Calculated properties

Q: What does r²SCAN give for Ni at the Σ3 (112) coherent twin (symmetric tilt about [1-10]) in bcc Mo (substituting for Mo, 2.74 solute atoms per nm²)?
A: The shortest Ni-Mo distance is 2.65 Å, the Bader charge of the Ni solute is -0.49 e and the expansion normal to the boundary, relative to the clean one is -0.10 Å.